crystal & symmetry & method & result \\
\hline
Cu$_{4}$ZrS$_{4}$ & I-42m & r²SCAN & elastic shear modulus 35.5 GPa; E-modulus 92.8 GPa; ν 0.31; density ρ 4.76 g/cm3; bulk modulus (K) 80.3 GPa; elastic anisotropy (universal index) 0.21 \\
Pt$_{2}$As & P6$_{3}$/mmc & r²SCAN & abs. cross section per particle volume (small sphere in water, 400–700 nm) 15 μm²/μm³; abs. cross section per particle volume (small sphere in water, 700–1350 nm) 3.4 μm²/μm³ \\
BaLa2TeO7 & P21/c & r²SCAN & electron effective mass 0.87 mₑ \\
La2RhPd3Sn2 & P3m1 & r²SCAN & shortest Rh–Sn distance 2.72 Å; shortest Pd–Sn distance 2.75 Å; shortest La–Rh distance 2.96 Å; shortest La–Pd distance 3.05 Å \\
BiSb3Te6 & R3m & r2SCAN+rVV10 & density of states effective mass for electrons 0.29 mₑ; effective DOS N$_{c}$ (T = 300 K) 3.8e+18 cm^-3; energy separation to the next conduction band 0.09 eV; hole effective mass m$_{p}$* 0.16 mₑ; m*$_{DOS}$,h 0.16 mₑ; effective DOS N$_{v}$ (T = 300 K) 1.5e+18 cm^-3 \\
MnPt$_{14}$Cu & P4/mmm & r²SCAN & average volume per atom 15.0 Å³/atom \\
Ba$_{2}$CaGa$_{2}$O$_{6}$ & I4/mmm & r²SCAN & VB1–VB2 splitting 0.18 eV \\
Cs$_{2}$KAlBi$_{2}$ & Ibam & r2SCAN+rVV10 & formation energy relative to the convex hull 0.0 meV/atom; cohesion energy 2.40 eV atom⁻¹; density ρ 4.93 g/cm3; ΔE$_{f}$ with SOC -0.498 eV atom⁻¹ \\
Cs$_{6}$BaBr$_{8}$ & R-3 & r2SCAN+rVV10 & formation energy from the elements -2.11 eV atom⁻¹ \\
CaZnGa & P-6m2 & r²SCAN & average volume per atom 21.1 Å³/atom \\
LaTi$_{2}$Rh$_{2}$ & I4/mmm & r²SCAN & bulk modulus K 117 GPa \\
MnNiRuAl & F-43m & r²SCAN & real relative permittivity (n² − k²) at 633 nm 1.4; imaginary permittivity ε″ at 633 nm 31 \\
C7H6N2 & P21 & r2SCAN+rVV10 & Pugh's ratio B/G 1.68; longitudinal acoustic velocity 4.01 km s⁻¹; sound velocity v$_{T}$ (shear mode) 2.31 km s⁻¹; average elastic wave velocity v$_{m}$ 2.56 km s⁻¹; Debye temperature θ$_{D}$ 365 K; minimum lattice thermal conductivity κ$_{min}$ 1.1 W/m·K \\
YZrO$_{3}$ & C2 & r²SCAN & rate of change of the band gap with pressure -10.2 meV/GPa; computed V(dE_g/dV) 1.72 eV; bulk modulus (K) 169 GPa \\
Sr$_{2}$ScPd$_{4}$Sb$_{3}$ & P-4m2 & r²SCAN & scandium 3d occupation number per atom 1.8; centre of gravity of the occupied Sc 3d states with respect to the Fermi energy -2.30 eV; palladium 4d occupation number per atom 9.4; centre of gravity of the occupied Pd 4d states with respect to the Fermi energy -3.33 eV; antimony 5s occupation number per atom 1.6; centre of gravity of the occupied Sb 5s states with respect to the Fermi energy -9.91 eV \\
CeAc$_{2}$N$_{3}$ & Cmc2$_{1}$ & r²SCAN & electron effective mass 0.85 mₑ \\
EuZnSbF & P4/nmm & r²SCAN & principal component of the electric field gradient at the fluorine site -0.53 ×10²¹ V/m²; (V$_{xx}$ − V$_{yy}$)/V$_{zz}$ at the F site 0.03 \\
Sc$_{6}$Al$_{2}$C & Fm-3m & r²SCAN & abs. cross section per particle volume (small sphere in water, 400–700 nm) 18 μm²/μm³; abs. cross section per particle volume (small sphere in water, 700–1350 nm) 4.6 μm²/μm³ \\
LaErS$_{3}$ & P2$_{1}$/m & r²SCAN & ⟨q$_{Bader}$⟩(La) 1.93 e; ⟨q$_{Bader}$⟩(Er) 1.97 e; ⟨q$_{Bader}$⟩(S) -1.30 e \\
CuAu-I InAlAs$_{2}$ & - & r2SCAN+rVV10 & Pugh's ratio B/G 1.93; longitudinal acoustic velocity 4.91 km s⁻¹; sound velocity v$_{T}$ (shear mode) 2.72 km s⁻¹; average elastic wave velocity v$_{m}$ 3.03 km s⁻¹; Debye temperature θ$_{D}$ 307 K; minimum lattice thermal conductivity κ$_{min}$ 0.67 W/m·K \\
MgPdGa$_{4}$ & Cmcm & r²SCAN & real relative permittivity (n² − k²) at 633 nm -14; imaginary permittivity ε″ at 633 nm 37 \\
Hf$_{4}$Fe$_{2}$Sn$_{5}$ & P2/m & r²SCAN & formation energy from the elements -0.18 eV atom⁻¹ \\
Sc$_{5}$Ru$_{3}$ & P4/mmm & r²SCAN & ε$_{2}$ at 0.5 eV excluding the intraband (Drude) term 25; ε$_{2}$ at 0.75 eV excluding the intraband (Drude) term 40; ε$_{2}$ at 1 eV excluding the intraband (Drude) term 35; ε$_{2}$ at 1.25 eV excluding the intraband (Drude) term 29; ε$_{2}$ at 1.5 eV excluding the intraband (Drude) term 24; ε$_{2}$ at 2 eV excluding the intraband (Drude) term 16 \\
Mg$_{2}$PoSe & I-42d & r2SCAN+rVV10 & m* of holes parallel to the (001) plane 2.8 mₑ; c-axis hole effective mass 1.1 mₑ \\